According to HISS, a gallium dangling bond back-bonded to three N atoms with an F atom added, near the interface of Si<sub>3</sub>N<sub>4</sub> on the polar faces of Al<sub>0.25</sub>Ga<sub>0.75</sub>N (0.6 Å into Al<sub>0.25</sub>Ga<sub>0.75</sub>N from its metal-face (0001) plane, which forms interface 1 with Si<sub>3</sub>N<sub>4</sub>) (remark: one site in one model; a metastable level in HSE06; a lower structure may be missing; the passivant also bonds to other atoms; the carrier is trapped on other atoms nearby; the same calculation in HSE06 missed its lab check) has an E<sub>t</sub> − E<sub>v</sub> (+1/0), Al<sub>0.25</sub>Ga<sub>0.75</sub>N of 1.28 eV.
At the r2SCAN level, the oxygen-vacancy–nitrogen complex near the interface of Al<sub>2</sub>O<sub>3</sub>-capped Al<sub>0.25</sub>Ga<sub>0.75</sub>N(0001) (0.8 Å deep in a-Al<sub>2</sub>O<sub>3</sub> on Ga-face Al<sub>0.25</sub>Ga<sub>0.75</sub>N (0001), interface 1) (remark: one site in one model; one charge is only metastable; the glass itself may hold the carrier; a lower electronic state wasn't relaxed; the same calculation in HSE06 missed its lab check) shows an E<sub>t</sub> − E<sub>v</sub> (+3/+2), Al<sub>0.25</sub>Ga<sub>0.75</sub>N of -0.30 eV.
According to r2SCAN, a V_O–2H complex near the interface of SiO<sub>2</sub> on the polar Al<sub>0.25</sub>Ga<sub>0.75</sub>N faces (1.0 Å into the a-SiO<sub>2</sub> layer from interface 1 with the (0001) metal face of Al<sub>0.25</sub>Ga<sub>0.75</sub>N) (remark: one site in one model; the passivant doesn't stay bonded at the defect; includes a wider rearrangement of the stack; the same calculation in HSE06 missed its lab check) has an E<sub>t</sub> − E<sub>v</sub> (+4/+2), Al<sub>0.25</sub>Ga<sub>0.75</sub>N of 0.66 eV.